DFT results

According to HSE06 on r2SCAN geometries, an O atom (bonded to 1 In, 1 Ga and 1 Zn at 1.88 to 2.01 Å) in amorphous InGaZnO4 of low density (5.24 g/cm³) (defect-free, quenched sample 2) (remark: such values missed their lab check; a learned potential made the glass) has a ¹⁷O quadrupole coupling constant (C_Q) of -4.73 MHz.